Simulation summary

With LAK on r²SCAN geometries, we obtain for an O atom (bonded to 1 In, 1 Ga and 2 Zn; 2.50 Å from the defect) at interstitial H (charge -1; as H on metal; nearest metals In at 1.8 Å, Zn at 2.1 Å, In at 2.8 Å, Ga at 3.1 Å and Zn at 3.3 Å) in amorphous InGaZnO4 (cooled at 270 K/ps) (remark: such values missed their lab check; a learned potential made the glass; usually not the lowest form at this charge; includes a lasting rearrangement of the glass) an electric quadrupole coupling constant C_Q of the O-17 nucleus of -3.59 MHz.